DFT results

We ran PBEsol on ZrPtNi3Pd in No. 8 (ordered, space group Cm, 42% unlike pairs) and found that its volume per atom is 13 Å³/atom.